Computed values

Q: What does r²SCAN+U give for wurtzite CoO (space group P63mc)?
A: The mean Co Bader volume is 11.0 Å³ and the mean O Bader volume is 12.9 Å³.

Q: What does r²SCAN+rVV10 give for triclinic C16H28Cl6MnN4 (space group P-1)?
A: The mean N Bader volume is 12.4 Å³, the mean H Bader volume is 4.8 Å³, the mean Mn Bader volume is 11.4 Å³, the mean C Bader volume is 10.1 Å³ and the mean Cl Bader volume is 31.8 Å³.

Q: What does r²SCAN+U give for orthorhombic CaV2O(PO4)2 (space group Pnma)?
A: The mean Ca Bader volume is 12.4 Å³, the mean V Bader volume is 8.3 Å³, the mean P Bader volume is 2.7 Å³ and the mean O Bader volume is 14.9 Å³.

Q: What does r2SCAN meta-GGA give for triclinic RbPrHP3O10 (space group P-1)?
A: The mean Rb Bader volume is 27.2 Å³, the mean Pr Bader volume is 16.6 Å³, the mean H Bader volume is 1.4 Å³, the mean P Bader volume is 2.9 Å³ and the mean O Bader volume is 16.7 Å³.

Q: What does r2SCAN meta-GGA give for MnNi2CuN (space group P4/mmm)?
A: The mean Mn Bader volume is 10.1 Å³, the mean Ni Bader volume is 11.0 Å³, the mean Cu Bader volume is 13.5 Å³ and the mean N Bader volume is 8.0 Å³.

Task: estimate the r2SCAN meta-GGA result for orthorhombic Ba2Zn3Al5 (space group Ibam).
Answer: mean Ba Bader volume 26.3 Å³, mean Zn Bader volume 24.0 Å³ and mean Al Bader volume 20.3 Å³

Q: What does r²SCAN+rVV10 give for orthorhombic CsH2Te (space group Cmcm)?
A: The mean Cs Bader volume is 40.0 Å³, the mean H Bader volume is 8.6 Å³ and the mean Te Bader volume is 50.3 Å³.

Q: What does r2SCAN meta-GGA give for tetragonal Rh2Pt6Zn (space group P42/mnm)?
A: The mean Rh Bader volume is 13.7 Å³, the mean Pt Bader volume is 15.9 Å³ and the mean Zn Bader volume is 9.6 Å³.

Q: What does r2SCAN meta-GGA give for tetragonal Mn3Pd5 (space group P4/mmm)?
A: The mean Mn Bader volume is 11.1 Å³ and the mean Pd Bader volume is 17.0 Å³.

Q: What does r²SCAN+rVV10 give for monoclinic C5H5ClCuN3O2 (space group P21/c)?
A: The mean Cu Bader volume is 13.4 Å³, the mean C Bader volume is 8.7 Å³, the mean O Bader volume is 17.0 Å³, the mean N Bader volume is 12.0 Å³, the mean H Bader volume is 4.5 Å³ and the mean Cl Bader volume is 26.4 Å³.

Q: What does r2SCAN meta-GGA give for tetragonal Sr2Ir4Sn3Ge (space group P-4m2)?
A: The mean Sr Bader volume is 18.2 Å³, the mean Ir Bader volume is 25.6 Å³, the mean Sn Bader volume is 19.6 Å³ and the mean Ge Bader volume is 17.4 Å³.

Task: estimate the r²SCAN+rVV10 result for tetragonal In4As3Se (space group I-42m).
Answer: mean In Bader volume 24.9 Å³, mean As Bader volume 33.8 Å³ and mean Se Bader volume 35.4 Å³